According to HSE06, PbSnGe2Te4 in Cm has a theoretical smallest valence-to-conduction band separation at the same k-point of 0.79 eV and a crystal density of 6.62 g/cm³.
At the HSE06 level, TlBiTe2 in P63/mmc shows a theoretical smallest valence-to-conduction band separation at the same k-point of 0.95 eV.
According to HSE06, HgTe4 in P3121 has a theoretical smallest valence-to-conduction band separation at the same k-point of 1.30 eV.
At the HSE06 level, cubic AcKS₂ in Fd3̄m shows a theoretical smallest valence-to-conduction band separation at the same k-point of 3.56 eV and a theoretical band gap in the presence of spin-orbit coupling of 3.50 eV.
At the HSE06 level, orthorhombic LaBO₃ shows a theoretical smallest valence-to-conduction band separation at the same k-point of 6.72 eV.
According to HSE06, monoclinic CuLiGe₂Te₃ in Cm has a theoretical smallest valence-to-conduction band separation at the same k-point of 1.31 eV, a theoretical band gap in the presence of spin-orbit coupling of 1.12 eV, a crystal density of 5.77 g/cm³ and a formation energy ΔE_cp relative to the most competing phases of 88 meV per atom.
According to HSE06, hexagonal Ta₂MgLiHO₄ in P6̄c2 has a theoretical smallest valence-to-conduction band separation at the same k-point of 2.74 eV.
According to r²SCAN, trigonal CaB₂O₄ in P3̄c1 has a theoretical smallest valence-to-conduction band separation at the same k-point of 5.46 eV.
At the HSE06 level, rhombohedral MgSi₈C₈ in R3̄m shows a theoretical smallest valence-to-conduction band separation at the same k-point of 4.47 eV, a crystal density of 3.19 g/cm³ and a formation energy ΔE_cp relative to the most competing phases of 36 meV per atom.
According to HSE06, rhombohedral Cd₃Ag₆Sb₄Se₉S₃ in R3 has a theoretical smallest valence-to-conduction band separation at the same k-point of 1.48 eV and a theoretical band gap in the presence of spin-orbit coupling of 1.43 eV.
At the HSE06 level, orthorhombic ScAsTe in Pnma shows a theoretical smallest valence-to-conduction band separation at the same k-point of 0.58 eV.
According to r²SCAN, rhombohedral BiNaSe₂ in R3̄m has a theoretical smallest valence-to-conduction band separation at the same k-point of 1.61 eV.
According to HSE06, Cd2SnGeO6 in R3 has a theoretical smallest valence-to-conduction band separation at the same k-point of 3.12 eV, a crystal density of 7.01 g/cm³ and a formation energy ΔE_cp relative to the most competing phases of 42 meV per atom.
According to HSE06, tetragonal Zn₂Mg₂Te₃I₂ in I4̄m2 has a theoretical smallest valence-to-conduction band separation at the same k-point of 2.95 eV.
At the HSE06 level, AlMoO3 in Cm shows a theoretical smallest valence-to-conduction band separation at the same k-point of 2.90 eV, a theoretical band gap in the presence of spin-orbit coupling of 2.87 eV, a crystal density of 5.52 g/cm³ and a formation energy ΔE_cp relative to the most competing phases of 70 meV per atom.
At the HSE06 level, monoclinic MoHg₃O₄ in P2/c shows a theoretical smallest valence-to-conduction band separation at the same k-point of 1.40 eV and a theoretical band gap in the presence of spin-orbit coupling of 1.35 eV.